First-principles data

Q: What does AM05 give for trigonal La2PPt2Sb (P3m1)?
A: The ΔEf is -1.23 eV atom⁻¹.

Q: What does PET-OMAD-S+D3(BJ) (machine-learned potential) give for SnGeSe4 (C2/m) (remark: doubtful: it relaxed to a cell whose proportions differ from the given one's by over 8%)?
A: The ΔEf is -0.26 eV atom⁻¹.

Q: What does r2SCAN give for rhombohedral IrNi3Ta2 (R-3m)?
A: The ΔEf is -0.34 eV atom⁻¹.

Q: What does LDA give for cubic Hf3Te (Pm-3m)?
A: The ΔEf is -0.23 eV atom⁻¹.

Q: What does RPA@r2SCAN give for tetragonal BKN2Na2 (I4/mmm)?
A: The ΔEf is -0.62 eV atom⁻¹.

Task: estimate the LDA result for rhombohedral BaO4Sb2 (R-3m) (remark: doubtful: it includes the strain energy of another functional's geometry).
Answer: ΔEf -1.87 eV atom⁻¹

Task: estimate the LDA result for cubic CHf3N3Nb (Pm-3m).
Answer: ΔEf -1.71 eV atom⁻¹

Q: What does r2SCAN give for monoclinic GeNi10Sn (C2/m)?
A: The ΔEf is -0.07 eV atom⁻¹.

Task: estimate the AM05 result for Cu2IrMg (P4/mmm) (remark: doubtful: it includes the strain energy of another functional's geometry).
Answer: ΔEf -0.06 eV atom⁻¹

Q: What does LDA give for orthorhombic AuS3SrY (Cmcm) (remark: doubtful: it includes the strain energy of another functional's geometry)?
A: The ΔEf is -1.70 eV atom⁻¹.

Task: estimate the HSE06 result for CaPdAgSi2 (I-4m2) (remark: doubtful: it includes the strain energy of another functional's geometry).
Answer: ΔEf -0.53 eV atom⁻¹

Q: What does PET-OMat-S (machine-learned potential) give for Hg2Zn5S5Te2 (R3m)?
A: The ΔEf is -0.47 eV atom⁻¹.